According to DFT-r2SCAN, the Sc-Fe-Ru-Rh compound Sc4FeRu4Rh [P4/m, tetragonal] has a largest atomic moment of 3.23 μB, a magnetisation of 0.00 T, a size of the spin polarisation at Fermi level of 0.00 % and a lead of parallel spins over the best other order of -57 meV per magnetic atom.
According to r2SCANh, Ga4GeTe4 [I-4] has a calculated band gap of 1.82 eV.
According to DFT-r2SCAN, CdAu2SnSe4 [C2/c] has a bulk modulus of 37 GPa.
According to DFT-r2SCAN, the (0001) surface of CoNi3P8 (cobalt nickel phosphide) [R-3, rhombohedral] (ISPIN = 1) has a work function of 5.13 eV.
At the linear response in r2SCAN level, Zr2O [P-3m1] shows an electron-phonon coupling λ of 0.36.
At the r2SCAN+U level, TbFeO3 [R3c] (remark: 4f levels left out) shows a calculated least direct gap of 2.97 eV and a calculated band gap with spin-orbit coupling of 2.91 eV.
According to DFT-r2SCAN, InBa11Sb3As6 [Iba2, orthorhombic] has a shear modulus of 17 GPa and a Young's modulus of 43 GPa.
At the optB86b-vdW level, ThCl2 [P63/mmc] shows a density of 6.23 g/cm³ and an energy above competing phases of 81 meV/atom.
At the DFT-r2SCAN level, LiGaTi2O6 (lithium gallium titanium oxide) [P-31m, trigonal] (remark: without LO-TO splitting) shows a highest zone-center phonon frequency of 738 cm⁻¹.
At the DFT-r2SCAN level, the (301) surface of GaZnGeN3 [C2221, orthorhombic] shows a surface energy of 2.09 J/m².
At the r2SCAN+rVV10 level, the (0001) surface of BiSn3Te2 (bismuth tin telluride) [P-3m1, trigonal] shows a surface energy of 0.24 J/m².
At the r2SCAN+U level, Nb3VO5 [P-1] shows a formation energy of -2.34 eV per atom.